DFT results

We ran BLYP on the (100) surface plane of Fe$_{4}$RhPd$_{4}$ (space group I4/mmm, #139) (7.9 Å film) (remark: doubtful: it includes the strain energy of another functional's geometry) and found that its surface energy per unit area is 1.30 J m⁻².
When BaYb2NiO5 (space group Immm) is calculated with r²SCAN (remark: 4f moments left out), the magnetization M is 0.22 Bohr magnetons per atom.